Simulation summary

Cu2MnTi3Se8 in R-3m was studied in r²SCAN, where its elastic tensor component C11 equals 120 GPa, its elastic tensor component C12 equals 51.7 GPa, its elastic tensor component C13 equals 52.6 GPa, its elastic tensor component C33 equals 128 GPa, its elastic tensor component C44 equals 22.8 GPa and its elastic tensor component C14 equals 4.7 GPa.
Within r²SCAN, Sr3In2Ge3O12 in Ia-3d is found to have an elastic tensor component C11 of 224 GPa, an elastic tensor component C12 of 77.1 GPa and an elastic tensor component C44 of 54.3 GPa.